InGaZnO$_{4}$ (amorphous), O atom (neighbours Zn at 2.02 Å (which has 4 O), In at 2.11 Å (5 O), In at 2.12 Å (5 O), In at 2.27 Å (5 O); 2.54 Å from the defect) at an O vacancy (charge +2; the missing O was bonded to 3 In; nearest metals In at 2.1 Å, In at 2.2 Å, In at 2.2 Å, Zn at 3.0 Å and In at 3.2 Å), broadening of 1 eV, energy axis shifted so the ZnO peak matches experiment; r2SCAN with a full core hole (remark: such values missed their lab check; a learned potential made the glass); X-ray absorption onset E$_{onset}$ at the O K edge (0.25 Mb criterion) 531.53 eV; centre of gravity of the oxygen K-edge X-ray absorption spectrum over 528–548 eV 538.27 eV; E$_{peak}$ (O K-edge XAS, peak 1 of 3) 533.5 eV; photon energy of O K-edge absorption peak 2 of 3 536.8 eV; O K-edge XANES peak position (peak 3 of 3) 542.4 eV
hydroxylated α-Al2O3(0001), with 15.3 bridging OH per nm², band of the C-C stretch of CH bonded to two C and Hf (mixed with the bend of CH bonded to two C and Hf; the highest in wavenumber of 4 such; one mode per cell) at the reacting site after the step O-H* + Hf(MeCp)2Me(OMe) → O-Hf(MeCp)2(OMe)* + CH4, 1.4 nm² cell; rev-vdW-DF2 (remark: not checked against measurements; the product may have lower forms); IR intensity per cell with the field normal to the surface 0.1 km/mol
CCHCHCCHC* dissociation into CHCCHCHC* and C* on Rh(111) with 3.0 preadsorbed I atoms per nm², 1.01 nm² surface supercell; rev-vdW-DF2; C–C distance at the transition state (breaking bond) 2.17 angstrom; magnitude of the imaginary frequency at the transition state in the rigid-slab approximation 250 cm⁻¹; net charge on the adsorbate at the saddle point (Bader partitioning) -0.77 e; zero-point energy correction to the forward activation energy -0.06 eV
HfO$_{2}$/SiO$_{2}$ on strained Si$_{0.5}$Ge$_{0.5}$(001) with the in-plane lattice constant of Si, Si atom (bonded to 1 H at 1.49 Å, 2 Si at 2.37 to 2.43 Å and 1 Ge at 2.41 Å; 0.5 Å into the Si0.5Ge0.5 from the Si0.5Ge0.5/SiO2 interface at the channel's upper face) in a stack; HSE06 (remark: one small model of the interface; the alloy is an ordered stand-in); ground-state Si partial charge from intrinsic atomic orbitals 0.09 e
alpha-quartz silica (space group P3$_{2}$21, no. 154), point defect Mg$_\text{Si}$, charge -1, spin 1/2, about C1 symmetry, nucleus: Si with 4 O at 1.57 to 1.64 Å, 3.99 Å from the atom with the most spin; PBEsol on HSE06 geometries (remark: HSE06, which gave the structure, may spread the hole too far; the isotropic part lacks core polarization); ²⁹Si a$_{iso}$ 10.8 MHz; ²⁹Si anisotropic HFCC A$_{aniso}$ (A∥ = A$_{iso}$ + 2A_aniso) -0.91 MHz
the gas-phase dissociative ionization e⁻ + Zr(NHMe)(OMe)3 → Zr(NHMe)(OMe)2 + OCH3⁺ (rearranged) + 2 e⁻; B2GP-PLYP-D3(BJ)//ωB97X-D3(BJ) (remark: not checked against measurements); thermochemical threshold at 0 K 12.09 eV
reaction Mo((CH3)3CN)2(N(CH3)2)2* → Mo(CH3C(CH2)(CH3)N)((CH3)3CN)(N(CH3)2)2* + H* on Mo(110) precovered with 3.4 N(CH3)2 per nm², 1.75 nm² surface supercell; harmonic transition-state theory on rev-vdW-DF2 (remark: this method missed its lab check on clean surfaces' barriers; the layer rearranges into a higher form than its reference, and a lower one may exist; may be too fast, as any rise to the separated fragments isn't counted); log10 of the forward rate constant in s⁻¹ at 200 °C -2.9; log10 of the forward rate constant in s⁻¹ at 300 °C -1.5; log10 of the forward rate constant in s⁻¹ at 400 °C -0.6; log10 of the reactive sticking coefficient at 300 °C, neglecting site blocking by the layer -16.5
gas-phase reaction Al(iBu)3 + H2O → Al(iBu)2(OH) + isobutane; transition-state theory on r2SCAN-D4//PBE0-D3(BJ) (remark: not checked against measurements; the reactants first form a complex; the barrier from the reactants' complex may be much higher); log10(k$_{obs}$/s⁻¹) under pseudo-first-order conditions, 100 Pa co-reactant, 200 °C 5.6; log10(k$_{obs}$/s⁻¹) under pseudo-first-order conditions, 100 Pa co-reactant, 300 °C 5.1; log10(k$_{obs}$/s⁻¹) under pseudo-first-order conditions, 100 Pa co-reactant, 400 °C 4.8
bare (110) face of tungsten, inhibitor layer of bis(dimethylamino)dimethylsilane (bound by SiMe2(NMe2)2 → SiC4H12N* + C2H6N*), 1.48 nm² supercell, coverage of 0.7 molecules/nm²; r2SCAN+rVV10; work function 3.68 eV
clean (010)-oriented NiSi surface (Pnma convention, b shorter than a and c), Si atom (in FSi; bonded to F, and to Ni and 2 Si of the surface) of reacted SiF2 (split into FSi (on Ni and Si) and F (on Si)), adsorbed at a surface density of 0.89 × 10¹⁴ per cm²; r2SCAN on r2SCAN+rVV10 geometries (remark: the thin slab distorts; the surface is metastable, as it has a lower form; other products may be lower); Bader effective charge of silicon in the ground state 1.04 e; Bader charge on Si in the core-hole state, including the charge of the hole 0.17 e; increase in the adsorbate's Bader electron population with the core hole (an overestimate of the charge transfer) 1.79
hydrogenated amorphous silicon carbonitride (SiCN:H) with 39% H (modelled as Si36N22C28H54), reaction Si-CH3 + H2 → Si-H + CH4 of one molecule with one Si-CH3 bond, at one 1.85 Å bond picked for a low product, with the attacked Si bonded to 2 N and 2 C, and the leaving C to 3 H and 1 Si at angles of 108°, 110° and 114° to the bond; PBE0-D3(BJ) on r2SCAN+rVV10 geometries (remark: the same calculation in r2SCAN+rVV10 missed its lab check on reaction energies; the glass is a bond-switching model); reaction energy (relative to the gas-phase molecule and pristine glass, by-product in the gas phase, negative if exothermic) -0.56 eV
otherwise H-covered Si(001)-2×1 with rebonded SB steps, reaction AsH2* + H* → AsH* + H2(g) (elimination from an adsorbed fragment; the group's H leaves with the other site's H) at two neighbouring rebonded atoms at a step's foot (Si-AsH2 and Si-H), 4.73 nm² cell; r2SCAN+rVV10 (remark: not checked against measurements; a spin crossing wasn't calculated); E$_{act}$ 2.09 eV
(0001) face of 4H-SiC with a single OH on every outermost silicon, reaction O-H* + MoF6 → O-MoF5* + HF, lateral cell area 0.98 nm², under 10 Pa of gas; transition-state theory on optB88-vdW//r2SCAN+rVV10 (remark: not checked against measurements; on the hexagonally stacked one of this polytype's two terraces); −k$_{B}$ d ln k$_{des}$/d(1/T) of the gaseous product at 250 °C 0.36 eV; base-10 logarithm of the product desorption rate constant in s⁻¹ at 250 °C 12.2
the gas-phase reaction Sn(NEt2)2 → Sn(NEt2) + NEt2; a collision-limit estimate on r2SCAN-D4//PBE0-D3(BJ) (remark: not checked against measurements); log₁₀ of the upper-bound high-pressure-limit rate coefficient in s⁻¹ at 200 °C -4.3; log₁₀ of the upper-bound high-pressure-limit rate coefficient in s⁻¹ at 300 °C -0.1; log₁₀ of the upper-bound high-pressure-limit rate coefficient in s⁻¹ at 400 °C 2.9
(111) surface of germanium with every outermost atom terminated by a single hydrogen atom, etch step (*Ge)3GeH + H2O(g) + NH3(g) → (*Ge)3Ge(OH) + H2(g) + NH3(g) (H2O replacing H, with NH3 as the proton's relay), 1.25 nm² supercell; r2SCAN+rVV10 (remark: this method missed its lab check on barriers); E(TS) − E(adsorbed reactants) 1.31 eV; saddle-point energy relative to the separated-reactant asymptote 0.73 eV; reverse activation barrier with respect to the adsorbed final state 1.01 eV
In-Ga-Zn oxide (amorphous, 10:1:1 metal atomic ratio), In atom (neighbours O at 2.15, 2.16, 2.18, 2.22 and 2.61 Å; H at 1.90 Å; nearest metal In at 3.06 Å; 1.9 Å from the defect) at an O vacancy holding one H (charge +1; as H on metal; the missing O was bonded to 3 In; nearest metals In at 2.1 Å, In at 2.3 Å, In at 2.4 Å, In at 2.9 Å and Zn at 3.2 Å); HSE06 ΔSCF on r2SCAN geometries (remark: not checked against measurements; a learned potential made the glass; without the cell's charged background, about 0.2 eV higher per unit of positive charge); core-electron binding energy shift ΔCEBE of In 3d from the In mean in the defect-free film 0.62 eV
gaseous MoS2, name: molybdenum disulfide; B2GP-PLYP-D3(BJ)//ωB97X-D3(BJ) (remark: the singlet is spin-contaminated, so the true gap is probably about twice this; spin-contaminated); electronic energy of the singlet state with respect to the triplet state 0.17 eV
dissociation of adsorbed SiCl$_{2}$SiCl$_{3}$ to adsorbed SiCl$_{3}$ and SiCl$_{2}$ on Sc/Si-terminated ScSi(010) (c < a < b setting); RPBE//rev-vdW-DF2 (remark: a bond is so stretched that an adsorbate may be little more than its pieces; only an estimate, as no saddle converged; further bonds break past the saddle); activation barrier relative to the adsorbed reactant 0.00 eV
tetragonal germania, point defect W$_\text{Ge}$, lowest-energy configuration for each charge state; r²SCAN (remark: the supercell may bias an open shell's anisotropy; not checked against measurements); dE_f/dε for biaxial strain in the (001) plane, tension positive, q = 0 -82 meV/%; strain derivative of the defect formation energy under uniaxial tension along [100], charge state 0 -22 meV/%
gaseous GaMe2(NSi2H6)⁻, doublet, anion of: (disilylamido)dimethylgallium; ωB97X-D3(BJ); ZPE 3.468 eV
adsorbed ruthenium cluster of 3 atoms on clean ZrN(100), prior to any reaction with the substrate; r2SCAN+rVV10 (remark: this method missed its lab check; the program warned about an electronic state); energy of the heaped or upright form less the flat-lying form 0.90 eV
NH$_{3}$ on bare C54-phase TiSi$_{2}$(001), non-dissociative adsorption, θ = 0.64 nm⁻²; r2SCAN+rVV10 (remark: the thin slab distorts; the surface is metastable, as it has a lower form); distortion energy of the surface on adsorption 0.05 eV; deformation energy of the adsorbate 0.01 eV; interaction energy of the deformed adsorbate and surface -1.42 eV; E$_{ads}$,nl (nonlocal dispersion part of the adsorption energy) -0.14 eV; ΔE$_{ZPE}$ on adsorption 0.10 eV; largest harmonic wavenumber of the adsorbed species 3561 cm⁻¹
gas-phase dissociative ionization e⁻ + Hf(NH2)(NMe2) → Hf(NH2)⁺ + NMe2 + 2 e⁻; CCSD(T)//ωB97X-D3(BJ) (remark: not checked against measurements); thermochemical threshold at 0 K 10.36 eV
In-Ga-Zn oxide (amorphous, 5:1:3 metal atomic ratio), H atom (neighbours Ga at 1.71 Å (which has 4 O), Zn at 1.80 Å (3 O); nearest O at 2.59 and 2.66 Å) at an O vacancy holding one H (charge +1; as H on metal; the missing O was bonded to 1 Ga and 2 Zn; nearest metals Ga at 1.8 Å, Zn at 2.0 Å, Zn at 2.3 Å, Zn at 2.9 Å and Zn at 3.2 Å); r²SCAN (remark: such values missed their lab check, which had only other elements; a learned potential made the glass); quadrupolar coupling C_Q(²H) 0.057 MHz; electric-field-gradient (EFG) asymmetry η 0.33